{"compound": "amorphous Ga-Zn-O with Ga:Zn = 5:1", "system": "O atom (bonded to 3 Ga and 1 Zn at 1.96 to 2.15 Å), defect-free, quenched sample 1", "method": "HSE06 on r2SCAN geometries", "remark": "such values missed their lab check; a learned potential made the glass", "¹⁷O C_Q [MHz]": 2.49}
{"compound": "amorphous InGaZnO4 (cooled at 270 K/ps)", "system": "O atom (bonded to 2 Ga and 1 Zn; 3.00 Å from the defect) at an O vacancy (charge +2; the missing O was bonded to 1 In, 1 Ga and 1 Zn; nearest metals Zn at 2.1 Å, In at 2.5 Å, Ga at 3.0 Å, Ga at 3.1 Å and Ga at 3.5 Å)", "method": "r²SCAN", "remark": "such values missed their lab check; a learned potential made the glass; the sign means little, as η is near 1", "¹⁷O C_Q [MHz]": 4.78, "η_Q": 0.95}
{"compound": "amorphous In-Ga-O with In:Ga = 1:1", "system": "O atom (bonded to 3 Ga; 3.03 Å from the defect) at an O vacancy holding one H (charge -1; as H on metal; the missing O was bonded to 3 In and 1 Ga; nearest metals Ga at 1.7 Å, In at 1.8 Å, In at 2.5 Å, Ga at 3.6 Å and Ga at 3.7 Å)", "method": "HSE06 on r2SCAN geometries", "remark": "such values missed their lab check; a learned potential made the glass; metals trap two of the electrons, and in HSE06 such forms are almost never as stable as charge +1", "¹⁷O C_Q [MHz]": 5.79}
{"compound": "amorphous phase of In-Ga-Zn-O with 1:1:4 cation stoichiometry", "system": "O atom (bonded to 2 In and 1 Ga; 2.98 Å from the defect) at interstitial H (charge +1; as a hydroxyl; nearest metals Zn at 2.5 Å, Zn at 2.5 Å, In at 2.6 Å, Zn at 2.7 Å and In at 2.7 Å)", "method": "r²SCAN", "remark": "such values missed their lab check; a learned potential made the glass; includes a lasting rearrangement of the glass", "¹⁷O C_Q [MHz]": 4.00, "η_Q": 0.49}
{"compound": "amorphous Ga-Zn oxide (Ga:Zn = 1:2)", "system": "O atom (bonded to 3 Zn; to 4 Zn without the defect; 2.41 Å from the defect) at an O vacancy holding one H (charge +1; as H on metal; the missing O was bonded to 2 Ga and 1 Zn; nearest metals Ga at 1.7 Å, Zn at 2.9 Å, Ga at 3.0 Å, Zn at 3.4 Å and Zn at 3.4 Å)", "method": "r²SCAN", "remark": "such values missed their lab check; a learned potential made the glass", "¹⁷O C_Q [MHz]": 3.30, "η_Q": 0.62}
{"compound": "amorphous In2O3", "system": "O atom (bonded to 3 In; 2.72 Å from the defect) at an O vacancy holding two H (charge +2; as one H on metal and a hydroxyl; the missing O was bonded to 4 In; nearest metals In at 2.0 Å, In at 2.1 Å, In at 2.7 Å, In at 2.8 Å and In at 3.8 Å)", "method": "r²SCAN", "remark": "such values missed their lab check; a learned potential made the glass", "¹⁷O C_Q [MHz]": 5.38, "η_Q": 0.51}
{"compound": "amorphous In-Ga-Zn oxide (In:Ga:Zn = 5:1:6)", "system": "O atom (bonded to 4 In at 2.07 to 2.28 Å), defect-free, quenched sample 2", "method": "r2SCAN with semicore states", "remark": "such values missed their lab check; a learned potential made the glass; the sign means little, as η is near 1", "¹⁷O C_Q [MHz]": 1.98}
{"compound": "amorphous In-Zn-O with In:Zn = 1:1", "system": "O atom (bonded to 4 In at 2.15 to 2.27 Å), defect-free, quenched sample 1", "method": "HSE06 on r2SCAN geometries", "remark": "such values missed their lab check; a learned potential made the glass", "¹⁷O C_Q [MHz]": -1.61}
{"compound": "am-Ga2O3", "system": "O atom (bonded to 3 Ga; 3.46 Å from the defect) at an O vacancy (charge +2; the missing O was bonded to 2 Ga; nearest metals Ga at 2.4 Å, Ga at 2.7 Å, Ga at 3.0 Å, Ga at 3.3 Å and Ga at 3.5 Å)", "method": "HSE06 on r2SCAN geometries", "remark": "such values missed their lab check; a learned potential made the glass", "¹⁷O C_Q [MHz]": 4.70}
{"compound": "amorphous In-Ga-Zn oxide (In:Ga:Zn = 1:3:2)", "system": "O atom (bonded to 3 Ga at 1.85 to 1.97 Å), defect-free, quenched sample 3", "method": "HSE06 on r2SCAN geometries", "remark": "such values missed their lab check; a learned potential made the glass", "¹⁷O C_Q [MHz]": 5.71}
{"compound": "amorphous phase of In-Ga-Zn-O with 2:2:1 cation stoichiometry", "system": "O atom (bonded to 3 In and 1 Ga at 2.02 to 2.20 Å), defect-free, quenched sample 5", "method": "r2SCAN with semicore states", "remark": "such values missed their lab check; a learned potential made the glass", "¹⁷O C_Q [MHz]": -2.51}
{"compound": "amorphous In-Ga-Zn oxide (In:Ga:Zn = 10:1:1)", "system": "O atom (bonded to 4 In; to 3 In without the defect; 3.62 Å from the defect) at interstitial H (charge -1; as a hydroxyl; nearest metals In at 2.6 Å, Ga at 2.6 Å, Ga at 2.8 Å, In at 2.8 Å and In at 3.1 Å)", "method": "LAK on r2SCAN geometries", "remark": "such values missed their lab check; a learned potential made the glass; it may ionize in a larger cell; metals trap two of the electrons, and in HSE06 such forms are almost never as stable as charge +1; includes a lasting rearrangement of the glass", "¹⁷O C_Q [MHz]": -3.10}
{"compound": "amorphous phase of In-Ga-Zn-O with 2:1:1 cation stoichiometry", "system": "O atom (bonded to 4 In at 2.15 to 2.27 Å), defect-free, quenched sample 7", "method": "r2SCAN with semicore states", "remark": "such values missed their lab check; a learned potential made the glass", "¹⁷O C_Q [MHz]": -2.97}
{"compound": "amorphous phase of In-Ga-Zn-O with 3:2:1 cation stoichiometry", "system": "O atom (bonded to 1 In and 2 Ga; 2.85 Å from the defect) at an O vacancy (charge +2; the missing O was bonded to 2 In and 2 Ga; nearest metals In at 2.2 Å, Ga at 2.2 Å, Ga at 2.3 Å, In at 2.4 Å and In at 3.0 Å)", "method": "HSE06 on r2SCAN geometries", "remark": "such values missed their lab check; a learned potential made the glass; includes a lasting rearrangement of the glass", "¹⁷O C_Q [MHz]": 4.58}
{"compound": "amorphous phase of In-Ga-Zn-O with 4:2:3 cation stoichiometry", "system": "O atom (bonded to 2 In, 1 Ga and 1 Zn; 2.54 Å from the defect) at an O vacancy holding one H (charge -1; as H on metal; the missing O was bonded to 1 In, 1 Ga and 2 Zn; nearest metals Zn at 1.6 Å, In at 2.0 Å, In at 2.2 Å, Zn at 2.3 Å and Ga at 3.0 Å)", "method": "LAK on r2SCAN geometries", "remark": "such values missed their lab check; a learned potential made the glass; it may ionize in a larger cell; metals trap two of the electrons, and in HSE06 such forms are almost never as stable as charge +1", "¹⁷O C_Q [MHz]": 2.37}
{"compound": "amorphous phase of In-Ga-Zn-O with 2:3:1 cation stoichiometry", "system": "O atom (bonded to 1 In and 2 Ga at 1.88 to 2.13 Å), defect-free, quenched sample 1", "method": "r²SCAN", "remark": "such values missed their lab check; a learned potential made the glass", "¹⁷O C_Q [MHz]": 5.73, "η_Q": 0.45}